## TaP in I41md, free-standing 2.85 nm thick (001) film, 20 atomic layers, unlike faces with the top one Ta-terminated
r2SCAN meta-GGA results
remark: magnetic here, unlike the bulk, perhaps spuriously; functionals differ widely on its moments
largest local magnetic moment on any atom: 0.64 μ_B
lowest site magnetic moment (largest moment taken as positive): -0.03 μ_B
summed site magnetic moments Σm_i per 20-atom cell: 0.65 μ_B

## Ti in No. 194, freestanding 0.61-nm-diameter nanowire oriented along the [2-1-10] direction, periodic cell containing 5 atoms
r2SCAN meta-GGA results
remark: partly reconstructed from the ideal cut; magnetic here, unlike the bulk, perhaps spuriously; a lower magnetic state may have been missed
largest local magnetic moment on any atom: 1.71 μ_B
lowest site magnetic moment (largest moment taken as positive): -0.48 μ_B
summed site magnetic moments Σm_i per 5-atom cell: 1.55 μ_B

## Fe in No. 229, (100) cleavage through a layer of substitutional Sn on Fe sites, 3.22 Sn atoms/nm² (1 per 4 primitive surface cells), charge-neutral supercell, cleaved between atomic layers 1.39 Å apart
GGA-PBEsol results
maximum local magnetic moment at a rigid opening of 0.25 Å: 2.49 μ_B
maximum local magnetic moment at a rigid opening of 0.45 Å: 2.59 μ_B
maximum local magnetic moment at a rigid opening of 0.59 Å: 2.63 μ_B
maximum local magnetic moment at a rigid opening of 0.65 Å: 2.65 μ_B
maximum local magnetic moment at a rigid opening of 0.9 Å: 2.71 μ_B
maximum local magnetic moment at a rigid opening of 1.4 Å: 2.84 μ_B

## TaN in No. 225, freestanding 0.59-nm-diameter nanowire oriented along the [110] direction, 8 atoms per unit cell, composition Ta4N4
PBEsol on rescaled r²SCAN geometries results
largest local magnetic moment on any atom: 0.29 μ_B
lowest site magnetic moment (largest moment taken as positive): -0.29 μ_B
summed site magnetic moments Σm_i per 8-atom cell: 0.00 μ_B

## TiAl in No. 123, freestanding 1.27-nm-diameter nanowire oriented along the [001] direction, Al16Ti16 repeat unit of 32 atoms, indices of the 4-atom cell
r2SCAN meta-GGA results
remark: magnetic here, unlike the bulk, perhaps spuriously
largest local magnetic moment on any atom: 1.31 μ_B
lowest site magnetic moment (largest moment taken as positive): -0.83 μ_B
summed site magnetic moments Σm_i per 32-atom cell: 8.12 μ_B

## HfSi2 in Cmcm, free-standing 0.92 nm diameter [001] nanowire, 15 atoms per repeat, as Hf5Si10
r2SCAN meta-GGA results
remark: partly reconstructed from the ideal cut; magnetic here, unlike the bulk, perhaps spuriously
largest local magnetic moment on any atom: 0.35 μ_B
lowest site magnetic moment (largest moment taken as positive): -0.01 μ_B
summed site magnetic moments Σm_i per 15-atom cell: 0.51 μ_B

## Mo in No. 229, (100) cleavage through a layer of substitutional Re on Mo sites, 2.52 Re atoms/nm² (1 per 4 primitive surface cells), charge-neutral supercell, cleaved between atomic layers 1.58 Å apart
r2SCAN meta-GGA results
remark: r2SCAN probably overstates the clean faces' magnetism
maximum local magnetic moment at a rigid opening of 2.2 Å: 0.71 μ_B
maximum local magnetic moment at large rigid separation: 0.74 μ_B

## Re in No. 194, freestanding 0.48-nm-diameter nanowire oriented along the [10-10] direction, periodic cell containing 6 atoms
RPBE on rescaled r²SCAN geometries results
remark: functionals differ widely on its moments
largest local magnetic moment on any atom: 0.00 μ_B

## Ni in No. 225, freestanding 0.56-nm-diameter nanowire oriented along the [111] direction, periodic cell containing 14 atoms
r²SCAN on rescaled PBEsol geometries results
remark: a lower magnetic state may have been missed
largest local magnetic moment on any atom: 0.90 μ_B
lowest site magnetic moment (largest moment taken as positive): 0.71 μ_B
summed site magnetic moments Σm_i per 14-atom cell: 11.72 μ_B

## TiSi2 in Fddd, free-standing 1.28 nm diameter [001] nanowire, with a the shortest axis and c the longest, 78 atoms per repeat, as Ti26Si52
r2SCAN meta-GGA results
remark: partly reconstructed from the ideal cut; magnetic here, unlike the bulk, perhaps spuriously; functionals differ widely on its moments
largest local magnetic moment on any atom: 0.64 μ_B
lowest site magnetic moment (largest moment taken as positive): -0.62 μ_B
summed site magnetic moments Σm_i per 78-atom cell: 0.64 μ_B